Computed values

Calculations on La2RuIr3P4 [P-4m2] with r²SCAN yield an electrons per atom (filled shells, Ir 5d) of 7.9, a band centre from the Fermi level (filled shells, Ir 5d) of -3.66 eV, an electrons per atom (filled shells, P 3p) of 3.4 and a band centre from the Fermi level (filled shells, P 3p) of -5.02 eV. Calculations on In4GaI5 [I4/m] with r²SCAN+rVV10 yield an electrons per atom (filled shells, I 5p) of 5.2 and a band centre from the valence band top (filled shells, I 5p) of -2.94 eV. With r²SCAN+rVV10, we obtain for C16H12N4O2S [P-1] an electrons per atom (filled shells, C 2p) of 2.7, a band centre from the valence band top (filled shells, C 2p) of -5.66 eV, an electrons per atom (filled shells, H 1s) of 0.7, a band centre from the valence band top (filled shells, H 1s) of -6.28 eV, an electrons per atom (filled shells, O 2p) of 4.4 and a band centre from the valence band top (filled shells, O 2p) of -4.36 eV. With r²SCAN, we obtain for Sr2Pd2Al3 [C2/m] an electrons per atom (filled shells, Pd 4d) of 9.4, a band centre from the Fermi level (filled shells, Pd 4d) of -3.58 eV, an electrons per atom (filled shells, Al 3p) of 2.5 and a band centre from the Fermi level (filled shells, Al 3p) of -2.56 eV. Calculations on SmRh6Ge4 [P-6m2] with r²SCAN yield an electrons per atom (filled shells, Sm 5d) of 2.1, a band centre from the Fermi level (filled shells, Sm 5d) of -2.90 eV, an electrons per atom (filled shells, Rh 4d) of 8.4, a band centre from the Fermi level (filled shells, Rh 4d) of -2.67 eV, an electrons per atom (filled shells, Ge 4s) of 1.3 and a band centre from the Fermi level (filled shells, Ge 4s) of -9.47 eV. Calculations on CaRhF6 [C2/m] with r²SCAN yield an electrons per atom (filled shells, Rh 4d) of 6.6, a band centre from the valence band top (filled shells, Rh 4d) of -3.31 eV, an electrons per atom (filled shells, F 2p) of 5.6 and a band centre from the valence band top (filled shells, F 2p) of -3.64 eV. With r²SCAN+rVV10, we obtain for AgPuBr6 [C2/m] an electrons per atom (filled shells, Ag 4d) of 9.6, a band centre from the valence band top (filled shells, Ag 4d) of -3.44 eV, an electrons per atom (filled shells, Pu 6d) of 2.3, an electrons per atom (filled shells, Pu 5f) of 5.0, a band centre from the valence band top (filled shells, Pu 5f) of -1.26 eV and an electrons per atom (filled shells, Br 4p) of 5.2. With r²SCAN, we obtain for CaMnFeGe2 [I-4m2] an electrons per atom (filled shells, Mn 3d) of 5.7, a band centre from the Fermi level (filled shells, Mn 3d) of -2.96 eV, an electrons per atom (filled shells, Fe 3d) of 6.7, a band centre from the Fermi level (filled shells, Fe 3d) of -2.89 eV, an electrons per atom (filled shells, Ge 4s) of 1.5 and a band centre from the Fermi level (filled shells, Ge 4s) of -9.02 eV. With r²SCAN+rVV10, we obtain for NpO2Br2 [I4/mmm] an electrons per atom (filled shells, Br 4p) of 5.1 and a band centre from the valence band top (filled shells, Br 4p) of -1.00 eV. With r²SCAN, we obtain for Nb9Pt4Ga [I4/mcm] an electrons per atom (filled shells, Ga 4p) of 2.4 and a band centre from the Fermi level (filled shells, Ga 4p) of -2.92 eV. With r²SCAN, we obtain for La5Pd2Au2 [Cmce] an electrons per atom (filled shells, La 5d) of 2.2, a band centre from the Fermi level (filled shells, La 5d) of -1.92 eV, an electrons per atom (filled shells, La 4f) of 0.2, a band centre from the Fermi level (filled shells, La 4f) of -1.96 eV, an electrons per atom (filled shells, Pd 4d) of 9.2 and a band centre from the Fermi level (filled shells, Pd 4d) of -3.42 eV. With r²SCAN, we obtain for La4ZnSn3 [Pmm2] an electrons per atom (filled shells, La 5d) of 2.2, a band centre from the Fermi level (filled shells, La 5d) of -1.50 eV, an electrons per atom (filled shells, La 4f) of 0.1, a band centre from the Fermi level (filled shells, La 4f) of -1.26 eV, an electrons per atom (filled shells, Zn 3d) of 9.9 and a band centre from the Fermi level (filled shells, Zn 3d) of -7.03 eV. Calculations on Pd12CuIn3 [P4/mmm] with r²SCAN yield an electrons per atom (filled shells, In 5p) of 1.9 and a band centre from the Fermi level (filled shells, In 5p) of -3.67 eV. With r²SCAN+U, we obtain for Rb3MnO3 [P21/c] an electrons per atom (filled shells, Rb 4p) of 5.9, a band centre from the valence band top (filled shells, Rb 4p) of -11.12 eV, an electrons per atom (filled shells, Mn 3d) of 5.0, a band centre from the valence band top (filled shells, Mn 3d) of -3.07 eV, an electrons per atom (filled shells, O 2p) of 5.2 and a band centre from the valence band top (filled shells, O 2p) of -2.15 eV. With r²SCAN+U, we obtain for ZnNpF6 [Fm-3m] an electrons per atom (filled shells, F 2p) of 5.5 and a band centre from the valence band top (filled shells, F 2p) of -3.65 eV. With r²SCAN, we obtain for Ag3Zn2Al [P4/mmm] an electrons per atom (filled shells, Ag 4d) of 9.8, a band centre from the Fermi level (filled shells, Ag 4d) of -5.79 eV, an electrons per atom (filled shells, Zn 3d) of 10, a band centre from the Fermi level (filled shells, Zn 3d) of -7.97 eV, an electrons per atom (filled shells, Al 3p) of 2.7 and a band centre from the Fermi level (filled shells, Al 3p) of -4.15 eV. Calculations on BiInSe2 [R-3m] with r²SCAN+rVV10 yield an electrons per atom (filled shells, Bi 6s) of 2.0, a band centre from the Fermi level (filled shells, Bi 6s) of -11.14 eV, an electrons per atom (filled shells, Bi 6p) of 2.4, an electrons per atom (filled shells, In 5s) of 1.7, a band centre from the Fermi level (filled shells, In 5s) of -3.84 eV and an electrons per atom (filled shells, In 5p) of 1.2. Calculations on MnPt5Ga [P4/mmm] with r²SCAN yield an electrons per atom (filled shells, Mn 3d) of 5.5, a band centre from the Fermi level (filled shells, Mn 3d) of -2.75 eV, an electrons per atom (filled shells, Pt 5d) of 9.0, a band centre from the Fermi level (filled shells, Pt 5d) of -3.10 eV, an electrons per atom (filled shells, Ga 4s) of 1.2 and a band centre from the Fermi level (filled shells, Ga 4s) of -7.26 eV. Calculations on TbCo6Ge6 [P6/mmm] with r²SCAN yield an electrons per atom (filled shells, Tb 5d) of 2.6, a band centre from the Fermi level (filled shells, Tb 5d) of -3.94 eV, an electrons per atom (filled shells, Co 3d) of 8.0, a band centre from the Fermi level (filled shells, Co 3d) of -1.94 eV, an electrons per atom (filled shells, Ge 4s) of 1.4 and a band centre from the Fermi level (filled shells, Ge 4s) of -9.30 eV. With r²SCAN, we obtain for TbPd2Ge [Pnma] an electrons per atom (filled shells, Ge 4p) of 3.0 and a band centre from the Fermi level (filled shells, Ge 4p) of -3.53 eV. Calculations on Sc2TiRu5Si2 [P4/mbm] with r²SCAN yield an electrons per atom (filled shells, Sc 3d) of 1.7, a band centre from the Fermi level (filled shells, Sc 3d) of -1.95 eV, an electrons per atom (filled shells, Ti 3d) of 2.7, a band centre from the Fermi level (filled shells, Ti 3d) of -1.99 eV, an electrons per atom (filled shells, Ru 4d) of 7.5 and a band centre from the Fermi level (filled shells, Ru 4d) of -2.34 eV. With r²SCAN+rVV10, we obtain for C12H8MoN2O4Zn [P21/m] an electrons per atom (filled shells, Mo 4d) of 3.5, a band centre from the valence band top (filled shells, Mo 4d) of -3.85 eV, an electrons per atom (filled shells, C 2p) of 2.8, a band centre from the valence band top (filled shells, C 2p) of -5.00 eV, an electrons per atom (filled shells, O 2p) of 4.9 and a band centre from the valence band top (filled shells, O 2p) of -2.22 eV. Calculations on ErTl [Pm-3m] with r²SCAN yield an electrons per atom (filled shells, Er 5d) of 2.0, a band centre from the Fermi level (filled shells, Er 5d) of -2.30 eV, an electrons per atom (filled shells, Tl 6s) of 1.3, a band centre from the Fermi level (filled shells, Tl 6s) of -7.15 eV, an electrons per atom (filled shells, Tl 6p) of 2.2 and a band centre from the Fermi level (filled shells, Tl 6p) of -2.31 eV. Calculations on WMoTe2Se2 [P3m1] with r²SCAN+rVV10 yield an electrons per atom (filled shells, W 5d) of 5.1, a band centre from the valence band top (filled shells, W 5d) of -2.90 eV, an electrons per atom (filled shells, Mo 4d) of 5.3, a band centre from the valence band top (filled shells, Mo 4d) of -2.81 eV, an electrons per atom (filled shells, Te 5s) of 1.8 and a band centre from the valence band top (filled shells, Te 5s) of -11.38 eV. Calculations on AgGaAl5 [P4/mmm] with r²SCAN yield an electrons per atom (filled shells, Al 3p) of 2.1 and a band centre from the Fermi level (filled shells, Al 3p) of -4.16 eV. With r²SCAN, we obtain for Cu2Zn3Ga [C2/m] an electrons per atom (filled shells, Cu 3d) of 9.8, a band centre from the Fermi level (filled shells, Cu 3d) of -3.80 eV, an electrons per atom (filled shells, Zn 3d) of 10, a band centre from the Fermi level (filled shells, Zn 3d) of -7.96 eV, an electrons per atom (filled shells, Ga 4s) of 1.5 and a band centre from the Fermi level (filled shells, Ga 4s) of -7.02 eV. Calculations on Ba2AgIn3 [Cm] with r²SCAN yield an electrons per atom (filled shells, In 5p) of 2.6 and a band centre from the Fermi level (filled shells, In 5p) of -1.90 eV. With r²SCAN, we obtain for KTl4F5 [I4/m] an electrons per atom (filled shells, F 2p) of 5.7 and a band centre from the valence band top (filled shells, F 2p) of -2.29 eV. Calculations on CrRu3Si2 [P4/mmm] with r²SCAN yield an electrons per atom (filled shells, Cr 3d) of 4.8, a band centre from the Fermi level (filled shells, Cr 3d) of -2.14 eV, an electrons per atom (filled shells, Ru 4d) of 7.5, a band centre from the Fermi level (filled shells, Ru 4d) of -3.06 eV, an electrons per atom (filled shells, Si 3p) of 2.6 and a band centre from the Fermi level (filled shells, Si 3p) of -5.10 eV. Calculations on Sc2Ti2BiSb [I4mm] with r²SCAN yield an electrons per atom (filled shells, Sc 3d) of 2.0, a band centre from the Fermi level (filled shells, Sc 3d) of -1.72 eV, an electrons per atom (filled shells, Ti 3d) of 3.0, a band centre from the Fermi level (filled shells, Ti 3d) of -1.26 eV, an electrons per atom (filled shells, Bi 6s) of 1.6 and a band centre from the Fermi level (filled shells, Bi 6s) of -11.79 eV. Calculations on Rb3KTl4Cl8 [R-3m] with r²SCAN+rVV10 yield an electrons per atom (filled shells, Rb 4p) of 6.0, a band centre from the valence band top (filled shells, Rb 4p) of -9.04 eV, an electrons per atom (filled shells, K 3p) of 6.0, a band centre from the valence band top (filled shells, K 3p) of -11.90 eV, an electrons per atom (filled shells, Tl 6s) of 1.9 and a band centre from the valence band top (filled shells, Tl 6s) of -2.92 eV. Calculations on Tl3La2ScSe6 [C2/m] with r²SCAN+rVV10 yield an electrons per atom (filled shells, Tl 6s) of 1.9, a band centre from the valence band top (filled shells, Tl 6s) of -4.80 eV, an electrons per atom (filled shells, Tl 6p) of 0.9, an electrons per atom (filled shells, La 5d) of 1.8, an electrons per atom (filled shells, La 4f) of 0.2 and a band centre from the valence band top (filled shells, La 4f) of -1.71 eV.